Computed values

MgBeSn2P4 in I-4, (213) surface / r²SCAN (remark: may be polar) / γ_surf: 0.94 J/m2
praseodymium thorium arsenide PrTh3As4 in Cmmm, orthorhombic / r2SCAN+rVV10 / mean atomic volume: 27.1 Å3/atom
Y3Ir2In3 intermetallic in P-62m, hexagonal / r²SCAN / mass density: 9.03 g cm⁻³ / energy above the lowest-energy combination of other phases: 48 meV atom⁻¹ / energy of cohesion: 4.96 eV per atom / electronic DOS g(E_F): 0.54 per eV per atom
gallium niobium oxide GaNb3O9 in Pmc21, orthorhombic / r²SCAN / mass density: 5.21 g cm⁻³ / energy above the lowest-energy combination of other phases: 90 meV atom⁻¹ / energy of cohesion: 6.32 eV per atom
Lu11Y12TaO26(O2)11 in P1 / r²SCAN / mean atomic volume: 12.5 Å3/atom
BeAg2GeS4 in I-4, tetragonal / G0W0 with spin-orbit coupling / calculated band gap: 2.77 eV
gold thorium selenide AuTh4Se3 in I4/mmm, tetragonal / r2SCAN+rVV10 / formation energy from the elements: -1.51 eV per atom
Bi2MgMnO6 in R3, metal: Al / r2SCAN+U / reduction potential vs. Al: 2.05 V / theoretical Al capacity of the first reduction plateau: 68 mAh/g
MgCu6Al6 intermetallic in Immm, orthorhombic, (001) face / r²SCAN / ΔE_H* (r2SCAN): -0.268 eV
AlZn2O2N(100) in Cmc21, orthorhombic / r²SCAN / γ_surf: 0.97 J/m2
Bi2Ge2Se5 in P-3m1, trigonal / HSE / calculated band gap: 0.95 eV
Ti8C4O3 in R-3m, rhombohedral / r²SCAN / rigidity modulus: 136 GPa / elastic modulus: 337 GPa
thallium cadmium tin telluride Tl2CdSnTe4 in I-42m, tetragonal / r2SCAN+rVV10 / formation energy from the elements: -0.39 eV per atom
europium erbium tantalum telluride Eu7Er8TaTe16 in R-3m, rhombohedral / r2SCAN+rVV10 / mean atomic volume: 29.8 Å3/atom
Gd4C2I5 in Immm, orthorhombic / r²SCAN (remark: the magnetic order is undecided) / maximum on-site magnetic moment: 7.04 μ_B / net magnetization: 0.00 T / spin polarization ratio at the Fermi energy (absolute value): 26 % / energy of the lowest non-ferromagnetic order relative to the ferromagnetic state: -16 meV per magnetic atom
LuAg2 in I4/mmm / r2SCAN+rVV10 / bulk modulus B: 98 GPa
BaMg3Pb9 intermetallic in C2/m, monoclinic / r²SCAN / mean energy for a set of vacant lattice sites: 0.35 eV
Sc3TeSe(001) in P21/m, monoclinic / r²SCAN / vacuum work function: 3.53 eV
MoNbBN(111) in Cmcm, orthorhombic / r²SCAN / vacuum work function: 3.75 eV
Nb4SiC2(0001) in P63/mmc, hexagonal / r²SCAN / vacuum work function: 4.56 eV
CsAu2Bi2 intermetallic in I4/mmm, tetragonal / r2SCAN+rVV10 / calculated band gap: 0.00 eV
ZrVFe intermetallic in Amm2, orthorhombic / r²SCAN / net magnetization: 0.24 μB/atom
barium zinc sulfide Ba2ZnS3 in Pnma, orthorhombic / r²SCAN / formation energy from the elements: -1.96 eV per atom
TaRu3 intermetallic in P-6m2, hexagonal, O_i defect / r²SCAN / E_b of one added O atom: 1.72 eV / ΔV_rel(O_i): 7.1 Å^3 / change in the cell's net magnetic moment due to a single oxygen interstitial: 0.00 μ_B
tetragonal double perovskite TaHoBa2O6 / r²SCAN (remark: 4f levels left out) / calculated band gap: 4.08 eV
lithium tantalum oxide Li5TaO5 in C2/m, monoclinic, (010) face / r²SCAN / γ_surf: 0.72 J/m2
PbMg7Cd24Te32 in Fmm2, (110) surface / r²SCAN / γ_surf: 0.78 J/m2
SrTiAs2O8 in C2/m, monoclinic / HSE / net magnetization: 0.00 μB/atom
LaPdIn in P-62m / HSE / calculated band gap: 0.00 eV
ThFe2Co3 in Cmmm, (131) surface / r²SCAN / γ_surf: 1.90 J/m2
Hg8MoAs7P8 in P1, triclinic / r2SCAN+rVV10 / maximum on-site magnetic moment: 1.69 μ_B / net magnetization: 0.00 T / energy of the lowest non-ferromagnetic order relative to the ferromagnetic state: -13 meV per magnetic atom
niobium nickel telluride Nb2Ni5Te6 in P-1, triclinic / r2SCAN+rVV10 / net magnetization: 0.00 μB/atom